First-principles data

| Crystal | Space group | Case | Functional | Remark | ΔE_sub [eV] |
|---|---|---|---|---|---|
| ordered Zr0.5Ti0.5Se2 | #10 | Ti-site Re (Re_Ti), 1 out of 4 | HSE06+D3(BJ) | - | 3.57 |
| Ti4Al3 | #65 | Al-site Si (Si_Al), 1 out of 12 | DFT-PBEsol | - | -0.74 |
| Hf2Ge | I4/mcm | Sc substituting for Hf, 1 in 16 | SevenNet-l3i5 (machine-learned potential) | - | 0.00 |
| Y4BiAs2Se | #10 | Y-site Lu (Lu_Y) (next to 3 As, 2 Bi and 1 Se), 1 out of 16 | rev-vdW-DF2 | doubtful: it includes the strain energy of another functional's geometry | 0.39 |
| Ag2Ga2SSe3 | #5 | Ga-site In (In_Ga), 1 out of 8 | OFR2 | doubtful: it includes the strain energy of another functional's geometry | 0.13 |
| Ti2In5 | P4/mbm | Hf substituting for Ti, 1 in 8 | DFT-r2SCAN | - | 0.01 |
| ZrNbRu2 | #123 | Zr-site Ti (Ti_Zr), 1 out of 8 | BEEF-vdW | doubtful: it includes the strain energy of another functional's geometry | -0.06 |
| TaMoS3Te | #10 | Mo-site W (W_Mo), 1 out of 4 | vdW-DF | doubtful: it includes the strain energy of another functional's geometry | 0.37 |
| TiCuAl5 | #160 | Ti-site Mn (Mn_Ti), 1 out of 4 | DFT-HSE06 | doubtful | -0.23 |
| CrIr3 | #221 | Cr-site Nb (Nb_Cr), 1 out of 8 | DFT-PBEsol | - | -1.16 |
| chalcopyrite CuBS2 | - | B-site Ni (Ni_B), 1 out of 10 | DFT-PBEsol | - | 0.74 |
| Ru2CoNiAl4 | P4/mmm | Mn substituting for Ru (site 1 of 2), 1 in 8 | DFT-r2SCAN | doubtful: it includes the strain energy of another functional's geometry | 1.48 |
| MoSi2-type Ti2Pd | I4/mmm | In substituting for Ti, 1 in 18 | N12 | doubtful: it includes the strain energy of another functional's geometry | 0.07 |
| rhombohedral perovskite LaCuO3 | - | Cu-site Cl (Cl_Cu), 1 out of 8 | MACE-MPA-0 (machine-learned potential) | - | 4.03 |
| YPtAuIn | F-43m | Ni substituting for Au, 1 in 8 | DFT-PBEsol | - | 0.66 |
| CoPt2Ni | #8 | Ni-site Cu (Cu_Ni) (site 3 of 3), 1 out of 12 | DFT-r2SCAN | - | -0.05 |
| Zr2GaC | #160 | Ga-site Li (Li_Ga), 1 out of 7 | BEEF-vdW | - | 1.80 |
| Cu3AsS4 | #215 | As-site Pb (Pb_As), 1 out of 4 | DFT-PBEsol | - | -0.26 |
| Mn3Co4Si | #139 | Mn-site Zn (Zn_Mn) (site 1 of 2), 1 out of 12 | DFT-PBEsol | - | 0.25 |
| Ti2Ni3CuAl2 | P3m1 | Co substituting for Ni (next to 3 Al, 1 Cu, 3 Ni and 4 Ti), 1 in 12 | DFT-HSE06 | - | 0.79 |
| Z phase (NbCrN) | - | N-site B (B_N), 1 out of 8 | DFT-r2SCAN | - | 2.26 |
| MoAl5 | #182 | Al-site Nb (Nb_Al) (site 2 of 3), 1 out of 40 | DFT-r2SCAN | - | 0.69 |
| La3Zn8In3 | C2/m | Mg substituting for In (8-fold site), 1 in 6 | MACE-MPA-0 (machine-learned potential) | - | 0.18 |
| CsRbOsO4 | #82 | Rb-site Ca (Ca_Rb), 1 out of 4 | DFT (LDA) | doubtful: it includes the strain energy of another functional's geometry | -1.88 |
| TaS2 | #166 | Ta-site Ga (Ga_Ta), 1 out of 8 | rVV10 | - | 2.02 |
| c-Zr3N4 | - | Zr-site Mn (Mn_Zr), 1 out of 12 | WC | doubtful: it includes the strain energy of another functional's geometry | 5.08 |
| Nb4Mo5 | #164 | Nb-site Ta (Ta_Nb) (next to 8 Mo and 6 Nb), 1 out of 16 | MACE-MPA-0 (machine-learned potential) | - | -0.16 |
| Sc4Ga3Si | Pmm2 | In substituting for Si, 1 in 4 | PET-OMat-S (machine-learned potential) | - | 1.26 |
| behoite (BeH2O2) | - | Be-site B (B_Be), 1 out of 8 | DFT (LDA) | doubtful: it includes the strain energy of another functional's geometry | 4.34 |
| Y2ScTe2 | P4/mbm | Hf substituting for Y, 1 in 12 | r2SCAN+SOC | - | 1.73 |
| MgCd2ZnO4 | #12 | Cd-site Cu (Cu_Cd), 1 out of 8 | r2SCAN+D3(BJ)-ATM | - | 1.59 |
| α-Ti3C2Si | - | Si-site Pb (Pb_Si), 1 out of 8 | BEEF-vdW | - | 1.45 |